DFT results

Compound  Space group  Case  Method  Remark  Result
Zr2HfTiO8  P1  -  PBEsol  -  energy of mixing from ZrTiO4 and ZrHfO4 in the Pc structure 14.06 meV/atom
Mg2BiSb3O12  Cmm2  -  SevenNet-l3i5 (machine-learned potential)  -  formation energy -1.62 eV/atom
L11 PtPd  R-3m  (11-20) surface, 6.9 Å film  PBE  doubtful: it includes the strain energy of another functional's geometry  surface energy 1.74 J/m2
TaNbW2Si8  P-1  -  LAK  doubtful: it includes the strain energy of another functional's geometry  formation energy -0.26 eV/atom
CrI2Cl  -  two-dimensional structure  revPBE  -  electron affinity 4.55 eV
ordered In0.6Al0.4N  Cm  -  PBEsol  -  volume 13.3 Å³/atom
Mg2Hf2ZrTiO10  Cm  -  LDA  doubtful: it includes the strain energy of another functional's geometry  formation energy -3.53 eV/atom
Ge3SSeTe  Cm  -  PET-OMAD-S (machine-learned potential)  -  volume 22.7 Å³/atom
Bi4O4I3Br  Pm  -  PBEsol  -  volume 24.1 Å³/atom
ordered PbS0.5Te0.5  C2/m  -  PBE  doubtful: it includes the strain energy of another functional's geometry  formation energy -0.42 eV/atom
Ba2PtAuAs2  P-6m2  neutral antisite Au on the Pt sublattice (AuPt), 24-atom cell, from the pure elements  PBEsol  -  formation energy -0.02 eV
InAl2As3  P3m1  (11-20) face, 4.2 Å film  HSE06@PBE  -  calculated smallest direct gap 2.583 eV
AlB2P3  P3m1  (11-20) face, 3.4 Å film  PBE  -  electron affinity 4.13 eV
CdHgSTe  P3m1  -  HSE06  -  calculated band gap 0.00 eV
ordered Cd0.75Zn0.25S  P1  neutral antisite Cd on the Zn sublattice (CdZn), 32-atom cell  LDA  -  mean outward shift of the defect site's first shell of neighbours 0.165 Å; largest shift of a host atom 0.175 Å
NbWSe4  P-6m2  neutral antisite Se on the W sublattice (SeW), under -2.4% of biaxial strain in the (0001) plane, 24-atom cell, from the pure elements  PBE+D3(BJ)  -  formation energy 4.71 eV
YSc3B8  P6/mmm  neutral Sc vacancy (VSc), 24-atom cell, from the pure elements  r2SCAN  -  formation energy 5.19 eV
SnSi4C5  Cm  neutral C vacancy (site 3 of 5), 30-atom cell, from the pure elements  LDA  -  formation energy 4.56 eV
HfZrS2Se2  P3m1  substitutional Br impurity at the S site (BrS) (next to 3 Hf), under +2.4% of biaxial strain in the (0001) plane, 1 in 8  PBE+D3(BJ)  -  lattice constant a 3.759 Å; lattice constant c 11.82 Å; mean distance from the doped site to its 3 nearest neighbours 2.813 Å; change in volume per atom 1.110 %
MoW2O9  Cmmm  -  PET-OMAD-S (machine-learned potential)  doubtful: the cell and its end members may not have kept one structure  energy of mixing from WO3 and MoO3 in the P6/mmm structure 1.268 meV/atom
GaAlAsSb  Pm  -  PBEsol  -  calculated gap between filled and empty levels 0.131 eV
MgCdGe2P4  I-4  -  PBE  -  hole mass (harmonic mean over directions) 0.234 m_e; energy of mixing from MgGeP2 and CdGeP2 in the I-42d structure -1.865 meV/atom
CrB-type scandium monosilicide  -  (0 0 1) face, 7.3 Å film  PBEsol  -  mean distance to the nearest neighbour 2.551 Å; distance between the film's outermost nuclei 5.669 Å; shortest distance between two atoms 2.354 Å
PtPdGe2  P21/m  (010) surface, 7.3 Å film  LDA  -  work function 4.93 eV